First-principles data

compound	symmetry	functional	result
C12H6F4	P-1	r²SCAN+rVV10	Bader partial charge averaged over C sites 0.18 e; Bader partial charge averaged over H sites 0.08 e; Bader partial charge averaged over F sites -0.68 e
Sm4Mg7Ge6	C2/m	DFT-r2SCAN	Bader partial charge averaged over Sm sites 1.41 e; Bader partial charge averaged over Mg sites 1.49 e; Bader partial charge averaged over Ge sites -2.68 e
CsK5O2I2	Cmmm	r²SCAN+rVV10	Bader partial charge averaged over Cs sites 0.73 e; Bader partial charge averaged over K sites 0.79 e; Bader partial charge averaged over O sites -1.52 e; Bader partial charge averaged over I sites -0.82 e
IrPt2Au	R-3m	DFT-r2SCAN	Bader partial charge averaged over Ir sites 0.13 e; Bader partial charge averaged over Pt sites -0.07 e; Bader partial charge averaged over Au sites 0.00 e
Ca3(SeO3)2Cl2	C2	DFT-r2SCAN	Bader partial charge averaged over Ca sites 1.65 e; Bader partial charge averaged over Se sites 2.06 e; Bader partial charge averaged over Cl sites -0.82 e; Bader partial charge averaged over O sites -1.24 e
MgUF6	Fm-3m	r²SCAN+U	Bader partial charge averaged over Mg sites 1.81 e; Bader partial charge averaged over U sites 2.91 e; Bader partial charge averaged over F sites -0.79 e
In2Sn3Cl8	C2/m	r²SCAN+rVV10	Bader partial charge averaged over In sites 0.82 e; Bader partial charge averaged over Sn sites 1.31 e; Bader partial charge averaged over Cl sites -0.70 e
Sr3Ga5	Cmcm	DFT-r2SCAN	Bader partial charge averaged over Sr sites 1.30 e; Bader partial charge averaged over Ga sites -0.78 e
YPdAu2	Fmmm	DFT-r2SCAN	Bader partial charge averaged over Y sites 1.80 e; Bader partial charge averaged over Pd sites -0.50 e; Bader partial charge averaged over Au sites -0.65 e
MgAg5Sb	P4/mmm	DFT-r2SCAN	Bader partial charge averaged over Mg sites 1.57 e; Bader partial charge averaged over Ag sites -0.32 e; Bader partial charge averaged over Sb sites 0.04 e
BaCuPaSe4	P21/m	r²SCAN+rVV10	Bader partial charge averaged over Ba sites 1.47 e; Bader partial charge averaged over Cu sites 0.34 e; Bader partial charge averaged over Pa sites 2.14 e; Bader partial charge averaged over Se sites -0.99 e
Sr3GeP4	Pnma	r²SCAN+rVV10	Bader partial charge averaged over Sr sites 1.43 e; Bader partial charge averaged over Ge sites 0.57 e; Bader partial charge averaged over P sites -1.21 e
Nb5Ge2As	I4/mcm	DFT-r2SCAN	Bader partial charge averaged over Nb sites 0.75 e; Bader partial charge averaged over Ge sites -1.15 e; Bader partial charge averaged over As sites -1.43 e
BaSrZnGa	R3m	r²SCAN+rVV10	Bader partial charge averaged over Ba sites 0.87 e; Bader partial charge averaged over Sr sites 0.90 e; Bader partial charge averaged over Zn sites -0.63 e; Bader partial charge averaged over Ga sites -1.13 e
CrTi3S6	R-3	DFT-r2SCAN	Bader partial charge averaged over Cr sites 1.30 e; Bader partial charge averaged over Ti sites 1.75 e; Bader partial charge averaged over S sites -1.09 e
Ba3YbInS6	R-3c	r²SCAN+rVV10	Bader partial charge averaged over Ba sites 1.49 e; Bader partial charge averaged over Yb sites 1.85 e; Bader partial charge averaged over In sites 1.39 e; Bader partial charge averaged over S sites -1.29 e
Na6Hg3F14	P3	DFT-r2SCAN	Bader partial charge averaged over Na sites 0.91 e; Bader partial charge averaged over Hg sites 1.42 e; Bader partial charge averaged over F sites -0.69 e
NaGaMo2O8	C2/c	DFT-r2SCAN	Bader partial charge averaged over Na sites 0.91 e; Bader partial charge averaged over Ga sites 2.10 e; Bader partial charge averaged over Mo sites 2.75 e; Bader partial charge averaged over O sites -1.06 e
Ca2Hf7O16	R-3	DFT-r2SCAN	Bader partial charge averaged over Ca sites 1.63 e; Bader partial charge averaged over Hf sites 2.72 e; Bader partial charge averaged over O sites -1.39 e
La6PtBr10	P-1	r²SCAN+rVV10	Bader partial charge averaged over La sites 1.71 e; Bader partial charge averaged over Pt sites -2.78 e; Bader partial charge averaged over Br sites -0.75 e
Nb2Cr4Si3C3	C2/c	DFT-r2SCAN	Bader partial charge averaged over Nb sites 1.44 e; Bader partial charge averaged over Cr sites 0.91 e; Bader partial charge averaged over Si sites -0.59 e; Bader partial charge averaged over C sites -1.58 e
Nd(SeO3)Cl	Pnma	DFT-r2SCAN	Bader partial charge averaged over Nd sites 2.29 e; Bader partial charge averaged over Se sites 2.11 e; Bader partial charge averaged over Cl sites -0.75 e; Bader partial charge averaged over O sites -1.22 e
Sc2RhAg	Fm-3m	DFT-r2SCAN	Bader partial charge averaged over Sc sites 1.56 e; Bader partial charge averaged over Rh sites -1.91 e; Bader partial charge averaged over Ag sites -1.21 e
Os3Be17	Im-3	DFT-r2SCAN	Bader partial charge averaged over Os sites -7.81 e; Bader partial charge averaged over Be sites 1.46 e
Sr2P2Se6	R-3	r²SCAN+rVV10	Bader partial charge averaged over Sr sites 1.55 e; Bader partial charge averaged over P sites 0.41 e; Bader partial charge averaged over Se sites -0.65 e
SrIr4SnP2	P4/mmm	DFT-r2SCAN	Bader partial charge averaged over Sr sites 1.46 e; Bader partial charge averaged over Ir sites -0.56 e; Bader partial charge averaged over Sn sites 1.02 e; Bader partial charge averaged over P sites -0.12 e
ordered Ta0.5Nb0.5P	Imm2	DFT-r2SCAN	Bader partial charge averaged over Ta sites 1.33 e; Bader partial charge averaged over Nb sites 1.24 e; Bader partial charge averaged over P sites -1.28 e
C5H5BrCuN3O2	P2_1/c	r²SCAN+rVV10	Bader partial charge averaged over Cu sites 0.54 e; Bader partial charge averaged over C sites 0.41 e; Bader partial charge averaged over O sites -0.53 e; Bader partial charge averaged over N sites -0.77 e; Bader partial charge averaged over H sites 0.27 e; Bader partial charge averaged over Br sites -0.56 e
YScAl6	P-6m2	DFT-r2SCAN	Bader partial charge averaged over Y sites 1.33 e; Bader partial charge averaged over Sc sites 1.38 e; Bader partial charge averaged over Al sites -0.45 e
Ti4TaZn5	P4/mmm	DFT-r2SCAN	Bader partial charge averaged over Ti sites 1.02 e; Bader partial charge averaged over Ta sites 0.53 e; Bader partial charge averaged over Zn sites -0.92 e
BiAt	C2/m	r²SCAN+rVV10	Bader partial charge averaged over Bi sites 0.35 e; Bader partial charge averaged over At sites -0.35 e
C15H19NO2S	P-1	r²SCAN+rVV10	Bader partial charge averaged over C sites 0.03 e; Bader partial charge averaged over H sites 0.05 e; Bader partial charge averaged over O sites -1.38 e; Bader partial charge averaged over N sites -1.07 e; Bader partial charge averaged over S sites 2.55 e